Simulation summary

| Formula | Symmetry | Theory | Density of states within about 0.4 eV of the Fermi energy [states/eV per atom] |
|---|---|---|---|
| Ga4Bi3Sb | P-43m, no. 215 | MS2 | 0.093 |